compound, symmetry, method, remark, result
hafnium titanium nitride (HfTiN), "C2/m, no. 12", DFT-r2SCAN, -, states at the Fermi level per eV per atom of its element (Hf 5d) 0.83; states at the Fermi level per eV per atom of its element (Ti 3d) 1.15; states at the Fermi level per eV per atom of its element (N 2p) 0.092
Ra2NiTe3O12, R-3m, r2SCAN+U, -, "electrons per atom (filled shells, O 2p) 5.1; band centre from the valence band top (filled shells, O 2p) -3.02 eV"
Nb-Zn-Al compound NbZnAl2, "P4/mmm, no. 123", DFT-r2SCAN, -, field gradient Vzz (Nb) -0.89 ×10²¹ V/m²; field gradient's asymmetry (Nb) 0.00; quadrupole coupling size (Nb) 6.85 MHz; highest NQR line (Nb) 1.14 MHz; field gradient Vzz (Zn) 3.93 ×10²¹ V/m²; field gradient's asymmetry (Zn) 0.00
Ba-Rh-Au-Zn compound Ba4RhAuZn2, "P-6m2, no. 187", r2SCAN+rVV10, -, calculated band gap with spin-orbit coupling 0.00 eV
Ta-Mn-Co compound TaMnCo, "Imma, no. 74", DFT-r2SCAN, -, states at Fermi level with spin-orbit coupling 0.70 per eV per atom; cohesive energy with spin-orbit coupling 5.27 eV/atom
bismuth gallium telluride (BiGaTe), "Cm, no. 8", r2SCAN shifted to the HSE06 gap + SOC, -, refractive index at 589 nm (along b) 3.72; refractive index at 589 nm (at 29° from c) 3.77; refractive index at 589 nm (at 55° from a) 3.86
C15H11ClO4, "P21, no. 4", r2SCAN+rVV10, -, volume 9.9 Å³ per atom
C15H11CuN11, P-1, r2SCAN+rVV10, -, site moments (Cu) 0.62 μB
LaMg2Pd4Zn, R-3m, DFT-r2SCAN, -, permittivity at 633 nm (ε1) -11; permittivity at 633 nm (ε2) 10
Ti2N2F, I4/mmm, DFT-r2SCAN, -, elastic constant (C11) 487 GPa; elastic constant (C12) 123 GPa; elastic constant (C13) 76.8 GPa; elastic constant (C33) 481 GPa; elastic constant (C44) 61.1 GPa; elastic constant (C66) 187 GPa
Ba-Au compound BaAu5, "P6/mmm, no. 191", DFT-r2SCAN, -, mean Bader basin volume (Ba) 25.3 Å³; mean Bader basin volume (Au) 21.6 Å³
NaScPuCl6, P-31c, r2SCAN+rVV10, -, electron mass (in the ab plane) 5.8 m_e; electron mass (along c) 48 m_e
ordered Mg0.5Hg0.5, "Pm-3m, no. 221", DFT-r2SCAN, -, colour CIELAB (L*) 97; colour CIELAB (a*) -6; colour CIELAB (b*) 12; colour CIELAB (C*) 14
scandium tungsten nitride (ScWN3), "P21/m, no. 11", DFT-r2SCAN, -, electron density of states mass 0.80 m_e; effective density of conduction states at 300 K 1.8e+19 per cm³; distance to the next conduction band 1.03 eV; hole mass 2.4 m_e; hole density of states mass 5.6 m_e; effective density of valence states at 300 K 3.3e+20 per cm³
magnesium chromium germanide (MgCr6Ge6), "Amm2, no. 38", DFT-r2SCAN, "metallic, and in good metals electrons carry most of the heat", bulk over shear modulus 1.20; longitudinal sound speed 5.42 km/s; transverse sound speed 3.41 km/s; mean sound speed 3.75 km/s; Debye temperature 448 K; minimum lattice thermal conductivity 1.1 W/(m K)
La-Ru-Ga compound LaRuGa, "Pnma, no. 62", DFT-r2SCAN, -, reflectance (450 nm) 59 %; reflectance (550 nm) 58 %; reflectance (633 nm) 60 %; reflectance (650 nm) 60 %